DFT results

- α-cristobalite SiO$_2$(101) with single silanols (one OH per surface Si) at 4.9 per nm², reaction O-H* + SiMe3(NHSiMe3) → O-SiMe3* + SiMe3(NH2) (first ligand exchange), periodic surface cell, 1.63 nm²: ωB97M-V//r2SCAN+rVV10 with a CCSD(T) cluster correction (remark: not checked against measurements) adsorption energy prior to reaction, negative for binding -0.90 eV, reaction energy after desorption of the gaseous product, relative to the separated reactants -0.74 eV, reaction energy ΔE, separated reactants → adsorbed products (before desorption) -1.30 eV, energy of desorption of the gaseous product 0.56 eV
- an isolated pair of neutral K and Mn atoms, lowest electronic state found, relative to the separate atoms: scalar-relativistic r2SCAN (remark: not checked against measurements) interatomic potential at 0.5 Å 926.9 eV, interatomic potential at 0.6 Å 532.0 eV, interatomic potential at 0.7 Å 294.3 eV, interatomic potential at 0.8 Å 171.0 eV, interatomic potential at 0.9 Å 108.5 eV, interatomic potential at 1 Å 71.53 eV